Calculated properties

We ran PET-MAD (a learned potential) on the B hop (q = +1) along Si³⁺-O-Si³⁺ bridge 21 in model E of the SiO<sub>2</sub>/Si(110) interface (∠Si-O-Si = 139°) and found that its E<sub>form</sub> vs. the atom in crystalline Si and a host of equal charge is 2.50 eV and its ΔE of the hop is 0.124 eV.